First-principles data

| Compound | Case | Method | Remark | Energy of the parent bulk crystal relative to the bulk monoclinic (P21/c) phase [meV per cation] |
|---|---|---|---|---|
| freestanding (110)-oriented tetragonal HfO₂ (P42/nmc) thin film with a thickness of 6 cation layers | HF adsorbed on both surfaces at 1 per 26 Å² each, indexed to lattice parameters 3.6, 3.6 and 5.2 Å | PBEsol on r2SCAN+rVV10 geometries | not checked against measurements | 134.8 |